At the r²SCAN+rVV10 level, adsorbed CH4 on bare amorphous InGaZnO4 (intact molecule, surface coverage 0.86 nm^-2) (remark: one small patch, and a learned potential made the glass) shows a net Bader charge of the adsorbate of 0.04 e and an E_vac(after adsorption) − E_vac(before adsorption) of -0.34 eV. At the RPBE + Boltzmann transport with electron-phonon scattering level, PtHg [P4/mmm, #123] (remark: the same calculation in r2SCAN missed its lab check) shows an electron-phonon resistivity at 295 K along [100] of 7.70 μΩ-cm, a phonon-limited electrical resistivity along c at 295 K of 3.62 μΩ-cm, a phonon-limited resistivity 3/Tr(σ) at 295 K of 5.60 μΩ-cm and an electron mean free path λ at 295 K, from the ρλ product and the phonon-limited resistivity of 21.8 nm. At the r²SCAN on r²SCAN+rVV10 geometries level, one NH3 molecule in Si4O5N2 (amorphous) (at one cell's bottleneck, in a ring of 7 Si, 2 N and 5 O atoms, centred 1.79 Å from the nearest atom of the undisturbed glass, closest contact N to Si 1.80 Å) (remark: not checked against measurements; a learned potential made the glass; bonds of the glass change) shows a permeation barrier (highest point on the lowest-barrier path through the glass, relative to the free gas) of 1.30 eV and a migration barrier from the lowest-energy site to the highest saddle point on the most favorable path through the glass of 2.10 eV. At the r²SCAN+rVV10 level, the etch step HCl(g) → Cl (on 3 Nb) + H (on 3 Nb) (HCl breaking its H-Cl bond) on Nb (110) surface, no adsorbates (1.23 nm² slab cell) (remark: not checked against measurements) shows a ΔE_rxn (separated reactants → product) of -3.80 eV. At the DD-PBE0 level, self-trapped holes (a peroxide at charge +2) in amorphous In-Ga-Zn oxide (In:Ga:Zn = 2:1:2) (mean over sites at the top of the valence band) (remark: a learned potential made the glass; not checked against measurements, and a related check on crystals missed) shows a (0/+2) defect level below the bottom of the conduction band of 1.88 eV and a (0/+2) defect level above the top of the valence band of 1.30 eV. At the harmonic transition-state theory on optB88-vdW//rev-vdW-DF2 level, the reaction cyclo[CCH2CHCHCHCHCHCH]* → cyclo[CCHCHCHCHCHCHCH]* + H* on Al-terminated θ-CuAl2(001) (remark: the same calculation in rev-vdW-DF2 missed its lab check on barriers) shows a log10 of the forward rate constant in s⁻¹ at 200 °C of 3.2, a log10 of the forward rate constant in s⁻¹ at 300 °C of 5.1, a log10 of the forward rate constant in s⁻¹ at 400 °C of 6.5 and a lg(k_rev/s⁻¹) at 300 °C, site-normalised, unit coverages of 6.2. According to r2SCAN, Al–Y co-doped polar o-phase Hf0.5Zr0.5O2 (Pca2_1) with Al on 3.12% and Y on 3.12% of cation sites, compensated by vacancies on 1.56% of O sites (no applied stress, one quasirandom Hf15Zr15AlYO63 supercell, single-domain homogeneous reversal, Pbcm-mediated, O crossing from one side of the cation planes to the other) (remark: not checked against measurements) has a switching barrier Eb of 147.4 meV per formula unit, a total energy change on polarization reversal with the dopant configuration frozen of 0.1 meV per formula unit and a ferroelectric polarization Ps along c, half of the total reversal 2P_s of 71.7 μC cm⁻². According to r2SCAN, Zn solutes at the symmetric Σ11 (113)[1-10] tilt boundary in fcc Cu (solute coverage 1.18 atoms/nm²) (remark: this method missed its lab check) has a most negative segregation energy among the sites, from the most stable site in bulk Cu (negative = attractive) of -0.08 eV. According to HSE06, an O vacancy (charge +1; the missing O was bonded to 4 In; nearest metals In at 2.1 Å, In at 2.2 Å, In at 2.4 Å, In at 2.5 Å and Ga at 3.4 Å) in amorphous In-Ga oxide (In:Ga = 2:1) (remark: not checked against measurements; a learned potential made the glass; it may ionize in a larger cell) has an energy above the average of the two neighbouring charge states (positive values indicate a form that is never stable) of 0.67 eV. At the DD-RSH-CAM level, an iron interstitial defect in bixbyite In2O3 (remark: this charge state isn't settled) shows a nearest-neighbour Fe–O distance, charge state +4 of 1.94 Å, a nearest-neighbour Fe–O distance, charge state +3 of 1.95 Å and a nearest-neighbour Fe–O distance, charge state +2 of 2.00 Å. According to r2SCAN, antimony substituting for lanthanum in hexagonal La2O3 (charge +2, on the O site with 4 La at 2.37 to 2.45 Å, atom: O with 1 Sb at 2.07 Å and 4 La at 2.63 to 2.92 Å, 2.1 Å from the defect) has an O Bader charge q (ground state) of -1.37 e and an O Bader charge variation ΔQ with respect to the perfect lattice of 0.07 e. At the HSE06 on r²SCAN geometries level, a Zn atom (bonded to 4 O; 3.80 Å from the defect) at an O vacancy (charge 0; the missing O was bonded to 1 Ga and 2 Zn; nearest metals Zn at 1.3 Å, Ga at 1.8 Å, Zn at 2.8 Å, Ga at 3.0 Å and Zn at 3.1 Å) in amorphous gallium zinc oxide with an atomic Ga:Zn ratio of 2:1 (remark: such values missed their lab check; a learned potential made the glass; includes a lasting rearrangement of the glass) shows a nuclear quadrupole coupling constant C_Q of ⁶⁷Zn of 17.1 MHz. At the RPBE level, N at the [1-10] Σ11 (332) symmetric tilt grain boundary in bcc Mo (1 solute atom per 0.93 nm²) (remark: only its sign in r2SCAN was checked against measurements) shows a ΔW_sep per solute atom (Rice-Wang), as-cleaved solute site, negative for embrittlement of -0.06 eV. At the r²SCAN-D4//ωB97X-D3(BJ) level, the gas-phase dissociative electron attachment e⁻ + ScH(vinyl)2 → Sc(vinyl)2⁻ (rearranged) + H (remark: not checked against measurements) shows an Eth (thermochemical, 0 K) of 2.63 eV. According to r2SCAN, the H interstitial at the SiO2/Si0.75Ge0.25(001) interface (Si0.75Ge0.25 strained to Si) (d = 5.6 Å from interface 1 into a-SiO2, bonding: 1 O (q = +1), 1 Si (q = -1)) (remark: one site in one model; its depth differs with its charge; the same calculation in HSE06 missed its lab check) has a defect effective U parameter centered on charge state 0 of -1.17 eV. According to transition-state theory with Eckart tunneling on r²SCAN-D4//ωB97X-D3(BJ), the gas-phase oxidative addition Rh(C2H4)Cp + H2 → RhH2(C2H4)Cp (remark: the same calculation in ωB97M-V missed its lab check on rates; in ωB97M-V at 300 °C it's limited by collisions, so only an upper bound; overstated, as the saddle lies below the reactants; may be far slower at low pressure) has a log10 k at 100 °C (high-pressure limit, k in cm³ molecule⁻¹ s⁻¹) of -8.8, a log10 k at 200 °C (high-pressure limit, k in cm³ molecule⁻¹ s⁻¹) of -8.8, a log10 k at 300 °C (high-pressure limit, k in cm³ molecule⁻¹ s⁻¹) of -8.7 and a log10 k at 400 °C (high-pressure limit, k in cm³ molecule⁻¹ s⁻¹) of -8.7. At the r²SCAN-D4//ωB97X-D3(BJ) level, the unimolecular gas-phase decomposition of In(SiCl3)Cl2 to InCl2 + SiCl3 (remark: not checked against measurements) shows an energy required to break the bond at T = 0 K of 2.28 eV. According to r²SCAN with HSE06 band edges, tin substituting for lithium in rhombohedral LiNbO3 [R3c, #161] (μi = μi(pure element) for every species) (remark: not checked against measurements) has a midgap formation energy of 0.07 eV and a stable charge state q at midgap EF of 3 e. At the r²SCAN+rVV10 level, an unsupported (110) nanosheet comprising 8 cationic layers of orthorhombic Pca21-HfO2 (polar c axis, 2×1 supercell, clean surfaces) (remark: not checked against measurements; the k-mesh can miss a band edge) shows an electron affinity from the bulk CBM, averaged over both surfaces of 1.24 eV. According to HSE06 on r²SCAN geometries, an O atom (bonded to 2 In and 1 Ga at 1.83 to 2.18 Å) in amorphous In-Ga-Zn-O (In:Ga:Zn = 3:1:1) (melt-quench model no. 2, without defects) (remark: such values missed their lab check; a learned potential made the glass) has a ¹⁷O quadrupole coupling C_Q (eQV_zz/h) of 3.97 MHz. According to ωB97X-D3(BJ), gaseous TaO2F⁺ (doublet, cation of: fluorodioxotantalum) has a Hirshfeld partial charge on tantalum of 1.41 e, a lowest O Hirshfeld atomic charge of -0.20 e, a most positive oxygen Hirshfeld atomic charge of -0.07 e, a Hirshfeld partial charge on fluorine of -0.14 e, a Hirshfeld spin population ρ_spin(Ta) of -0.08 and a min. Hirshfeld spin on one O atom of 0.25. At the HSE06 level, a sodium interstitial defect in ferroelectric LiTaO3 [R3c, #161] (remark: the guest may have taken a host atom's site) shows a nearest-neighbour Na–O distance, charge state +1 of 2.15 Å. According to PBEsol Born charges, the cell's unreacted O-H bonds (2, held in place) around the step O-H* + SiH3(NiPr2) → O-SiH3* + HNiPr2 on a-SiO2 with 4.1 surface OH sites per nm² (1.5 nm² per periodic cell) (remark: not checked against measurements; one small patch, and a learned potential made the glass; rough, from few k-points) has a total stretching-mode intensity IIR before the reaction step (surface-normal field) of 34 km/mol. According to r2SCAN, an isolated [100] wire in vacuum, 0.63 nm in diameter, of ZrN [Fm-3m, #225] (12 atoms/cell, cell formula Zr6N6) has a mean change in bond length after relaxation, relative to the as-cut structure of -2.1 % and a maximum internuclear distance across the wire of 5.0 Å.